According to r2SCAN+rVV10, acetic acid adsorbed on fluorinated bixbyite Y2O3(111), with 9.3 F per nm² (intact molecule, surface coverage 0.52 nm^-2) (remark: one of several forms of this termination; at best metastable, as a reacted form is lower in r2SCAN+rVV10) has a net Bader charge of the adsorbate of 0.01 e and a shift in the local vacuum level above the surface upon adsorption of -0.41 eV. According to r2SCAN meta-GGA, an extra C atom in amorphous Ta2N (in one cell, at the highest saddle of the easiest endless path, with nearby atoms Ta 2.01, Ta 2.02, Ta 2.21, Ta 2.25, Ta 2.51 Å away, without zero-point energy) (remark: not checked against measurements; a most stable site has a host atom moved to another place, and a lower one may have been missed; for H in metallic glasses such barriers are mostly above the measured ones; a learned potential made the glass) has a diffusion barrier of 2.75 eV. According to DFT (PBEsol), the band of the O-H stretch of weakly hydrogen-bonded OH bonded to two Zn (one mode per cell) at the reacting site after the step O-H* + O-AlCl2* → (O)2AlCl* + HCl (earlier: AlCl3 monomer binds at O-H and loses Cl as HCl) on amorphous InGaZnO4 surface with 6.9 OH groups per nm² (1.2 nm² supercell) (remark: not checked against measurements; one small patch, and a learned potential made the glass; other bonds also changed, which the equation doesn't show; the product may have lower forms) has an IR intensity per cell with the field normal to the surface of 99 km/mol. At the r2SCAN+rVV10 level, the reaction O-H* + Sn(iPr)(NMe2)3 → O-Sn(iPr)(NMe2)2* + HNMe2 (first ligand exchange) on hydroxylated rutile SnO2(110) with 4.7 terminal OH and 4.7 μ-OH per nm² (surface cell area 1.29 nm²) (remark: sensitive to the slab's thickness) shows a zero-point correction to Ea from the adsorbed state of 0.00 eV, a zero-point vibrational contribution to the energy of the activated complex, relative to the separated reactants of 0.02 eV and a zero-point correction to E_ads before reaction of 0.02 eV. According to r2SCAN+rVV10, the short-circuited W(110)/Pca2_1-Hf0.5Zr0.5O2(001)/W(110) heterostructure (8 cation planes thick, ordered alloy, bcc W strained to fit the film, abrupt single-domain model, polarization counted from cubic fluorite, polarized from bottom to top, with one added O atom in the bottom electrode, one per 79 Å², neutral cell, planes counted from the interface that the polarization points away from) (remark: not checked against measurements; the added atom left the layer that it was put in) has a DOS at the Fermi level in cation layer 1 of 0.096 per eV per cation, a DOS at the Fermi level in cation layer 2 of 0.0058 per eV per cation, a DOS at the Fermi level in cation layer 3 of 0.00028 per eV per cation, a DOS at the Fermi level in cation layer 4 of 2.4e-05 per eV per cation, a DOS at the Fermi level in cation layer 5 of 4.7e-05 per eV per cation and a DOS at the Fermi level in cation layer 6 of 0.00056 per eV per cation. At the binary-encounter-Bethe (BEB) theory on Hartree-Fock orbitals with an ωB97M-V threshold level, gaseous NbOCl (name: chlorooxoniobium) (remark: not checked against measurements) shows an electron-impact TICS at 10 eV of 0.271 Å² and an electron-impact TICS at 12 eV of 0.622 Å². At the transition-state theory on rev-vdW-DF2//r2SCAN+rVV10 level, the reaction H(g) + F* → HF(g) (abstraction by a radical) at a surface Si atom on fluorine-terminated Si(111) surface (surface cell area 1.15 nm²) (remark: r2SCAN+rVV10 missed its lab check on barriers) shows a log10 of the reaction rate per free site in s⁻¹ from the gas at 1 Torr and 400 °C of 2.8, a log10 of the reaction rate per free site in s⁻¹ from the gas at 1 Torr and 600 °C of 3.9, a log10 of the reaction rate per free site in s⁻¹ from the gas at 1 Torr and 800 °C of 4.5 and a log10 of the reaction rate per free site in s⁻¹ from the gas at 1 Torr and 1000 °C of 5.0. According to HSE06 ΔSCF, an N atom (bonded to 1 B at 1.51 Å and 2 Si at 1.74 to 1.77 Å; bonded to the added B; 2.8 Å into the amorphous Si4O5N2 from the interface) at a Si dangling bond (backed by two N and one O) with B in place of the Si (charge 0; 4.0 Å into the amorphous Si4O5N2 from the interface) in a stack of Si4O5N2/Si(001) (remark: atoms' shifts narrowly missed their lab check; one small model of the interface) has a ΔEB(N 1s) relative to the same atom in the defect-free system of 0.23 eV. According to DFT (PBEsol), an ordered alloy with Zn substituting for 1 of 16 Cu atoms in Cu in Fm-3m, #225 (Cu15Zn (neutral, Im-3m), loaded in tension along [110] with the transverse and shear stresses relaxed) has a true tensile stress σ at ε = 1% of 1.45 GPa, a true tensile stress σ at ε = 2.5% of 3.20 GPa, a true tensile stress σ at ε = 5% of 4.91 GPa, a true tensile stress σ at ε = 6.2% of 5.29 GPa, a true tensile stress σ at ε = 7.5% of 5.39 GPa and a true tensile stress σ at ε = 8.8% of 5.25 GPa. At the PBEsol ΔSCF on r2SCAN+rVV10 geometries level, a C atom (in C8H21N2Si; bonded to 3 H and C; one of 4 alike) of reacted SiH2(NEt2)2 (split into C8H21N2Si (on O) and H (on Mo)) on half-monolayer (2×1) phase of O in triply coordinated sites on Mo(110) (at a coverage of 0.55/nm²) (remark: its lab check passed, but had no case like this; other products may be lower; the hole is probably overscreened in this small cell) shows an EB(C 1s) (EF = 0, calibrated to one experimental line) of 285.04 eV. At the PBE0-D3(BJ)/SMD//B3LYP-D4 with 12 explicit outer waters level, ligand exchange between [Sb(OH)6]⁻ and H3PO4 yielding [Sb(H2PO4)(OH)5]⁻ and H2O in aqueous solution (ligand, in any protonation state: phosphate) (remark: not checked against measurements, and ωB97M-V/SMD's mean absolute error on binding constants is 2.5 log units) shows a log K at 25 °C of 0.8. According to LAK on r2SCAN geometries, an O atom (bonded to 4 In; 2.73 Å from the defect) at an O vacancy holding two H (charge 0; as two H on metals; the missing O was bonded to 2 In and 2 Zn; nearest metals Zn at 2.0 Å, In at 2.1 Å, Zn at 2.5 Å, In at 2.7 Å and In at 3.4 Å) in amorphous indium zinc oxide with an atomic In:Zn ratio of 1:1 (remark: such values missed their lab check; a learned potential made the glass; the structure isn't a minimum in HSE06) has a C_Q (e²qQ/h) of ¹⁷O of -2.28 MHz.